First-principles data

When hexagonal RbKNaP in P6_3mc, No. 186 is calculated with PBEsol, the harmonic average of the effective mass of holes over crystal directions is 1.003 m₀, the G_H is 10.11 GPa, the Young's modulus (Voigt–Reuss–Hill average) is 25.31 GPa, the c11 is 35.01 GPa and the c12 is 12.46 GPa.

When triclinic YTiAu6 in P1, No. 1 (P1 configuration, 67% heteroatomic pairs) is calculated with PET-OMat-S (machine-learned potential), the aggregate shear-wave velocity V_S is 1.540 km s⁻¹ and the θ_D from the mean sound velocity is 194.7 K.

When Pd7Sn3 in C2/m (+2% biaxial strain in the (001) plane) is calculated with r2SCAN, the maximum distance from Sn to its first-shell neighbors is 3.522 Å and the perpendicular strain ε_⊥ along the (001) normal is -2.243 %.

When monoclinic ZrTaSn2S8 in P2/m, No. 10 is calculated with r2SCAN+D3(BJ), the DOS near E_F (about ±0.4 eV) is 0.197 states/eV per atom.

When Ti2RuSi2 in P4/mbm (-0.8% uniaxial strain along [100]) is calculated with PET-OMAD-S (machine-learned potential), the strain-induced change in total energy is 0.420 meV atom⁻¹ and the uniaxial stress (+ tensile, − compressive) is -1.226 GPa.

We ran PET-OMat-S (machine-learned potential) on Ca2MnO3 in Immm (+3.6% uniaxial strain along [010]) and found that its strain-induced change in total energy is 7.423 meV atom⁻¹ and its uniaxial stress (+ tensile, − compressive) is 4.776 GPa.

We ran r2SCAN-L on tetragonal Sc6AlSn in P4/mmm, No. 123 (applied [001]–[100] shear of +4.5%) and found that its DOS near E_F (about ±0.2 eV) is 1.763 states/eV per atom, its strain-induced change in total energy is 7.458 meV atom⁻¹ and its stress in shear is 2.332 GPa.

We ran HSE06 on trigonal Gd2CN2O2 in P-3m1, No. 164 (under biaxial strain of +0.75% in the (0001) plane) and found that its total magnetic moment per atom is 2.00 μB per atom.

When hexagonal Zr4PbC2Se in P-6m2, No. 187 is calculated with LDA (remark: doubtful: it includes the strain energy of another functional's geometry), the E_f is -1.07 eV atom⁻¹.

When monoclinic WPO4F in C2/c, No. 15 (+2% equibiaxial strain in (001), other strain components zero) is calculated with PET-OMat-S (machine-learned potential), the strain-induced change in total energy is 6.092 meV atom⁻¹ and the mean biaxial stress (tension positive) is 3.481 GPa.

When cubic Ba2NbMoO6 in Fm-3m, No. 225 is calculated with r2SCAN (remark: not the ground state), the DOS near E_F (about ±0.2 eV) is 0.138 states/eV per atom, the electron spin polarization in an energy window around E_F is 50.34 % and the largest local spin magnetic moment μ_spin is 2.218 μ_B.

We ran MACE-MPA-0 (machine-learned potential) on hexagonal Zr4C2AsSe in P-6m2, No. 187 and found that its K_0 is 149 GPa.

When tetragonal CoNi6Ga in P4/mmm, No. 123 is calculated with MACE-MPA-0 (machine-learned potential), the K_0 is 194 GPa.

When monoclinic NiWO4 in P2/c, No. 13 is calculated with SCAN, the conduction-band effective mass is 1.02 m₀.

When FrKScAgCl6 in F-43m is calculated with PET-MAD-S 1.6 (machine-learned potential), the E_f is -2.07 eV atom⁻¹.

When monoclinic Mo4W5 in C2/m, No. 12 (under biaxial strain of -3% in the (001) plane) is calculated with r2SCAN, the maximum distance from Mo to its first-shell neighbors is 2.774 Å and the perpendicular strain ε_⊥ along the (001) normal is 2.537 %.